First-principles data

BaAu2HfS4 in I222 (on the lattice of BaAu2HfSe4) was studied in optB86b-vdW, where its calculated smallest direct gap equals 1.936 eV.
monoclinic MoPt2Se6 in C2/m was studied in rev-vdW-DF2, where its net magnetic moment equals 0.2 μB per atom.
Ti2InN MAX phase (+3% biaxial strain in the (0001) plane) was studied in PET-OMAD-S (machine-learned potential), where its energy relative to the unstrained cell equals 17.32 meV/atom and its mean in-plane stress, positive in tension equals 6.246 GPa.
tetragonal HfTiIr2Co2Ga2 in P-4m2 was studied in r2SCAN meta-GGA, where its formation energy equals -0.7 eV per atom.
orthorhombic Cd3STe2 in Imm2 was studied in LAK, where its volume equals 34 Å³ per atom.
Within DFT-LDA, In4SbAs3Ge4S4 in R3m is found to have a density of states within about 0.4 eV of the Fermi level of 0.070 states/eV per atom.
orthorhombic HfSeTe in I2_12_12_1 was studied in HSE06 hybrid DFT, where its lattice constant a equals 6.306 Å, its lattice constant b equals 6.502 Å, its lattice constant c equals 11.21 Å, its density equals 5.565 g/cm³ and its mean distance to the nearest neighbour equals 2.580 Å.
Within BEEF-vdW, orthorhombic hafnium triselenide in Cmcm (at 1 GPa) is found to have a volume of 25 Å³ per atom.
Within HSE06 hybrid DFT, NbRu5Al4 in P4/mmm is found to have a formation energy of -0.8 eV per atom.
trigonal Pb4Mg2Se5Te in P-3m1 (-1.2% biaxial strain in the (11-20) plane) was studied in DFT (PBEsol), where its energy relative to the unstrained cell equals 2.389 meV/atom and its mean in-plane stress, positive in tension equals -1.217 GPa.
Within r2SCAN+D3(BJ), MgSc4Al5 in P4/mmm (-1.5% biaxial strain in the (001) plane) is found to have a density of states within about 0.2 eV of the Fermi level of 0.562 states/eV per atom, an energy relative to the unstrained cell of 1.872 meV/atom and a mean in-plane stress, positive in tension of -0.859 GPa.
hexagonal Zr4CdC3 in P6_3/mmc was studied in r2SCAN meta-GGA, where its formation energy equals -0.9 eV per atom.